{"compound": "low-density a-InGaZnO4 (ρ = 5.24 g/cm³)", "system": "H atom (neighbours In at 1.84 Å (which has 4 O), In at 1.87 Å (4 O); nearest O at 2.40 and 2.58 Å) at interstitial H (charge -1; as H on metal; nearest metals In at 1.8 Å, In at 1.9 Å, Zn at 2.8 Å, Zn at 3.0 Å and Zn at 3.3 Å)", "method": "HSE06 on r2SCAN geometries", "remark": "such values missed their lab check, which had only other elements; a learned potential made the glass; usually not the lowest form at this charge; includes a lasting rearrangement of the glass", "quadrupole coupling C_Q of ²H [MHz]": 0.059, "field-gradient asymmetry η": 0.45}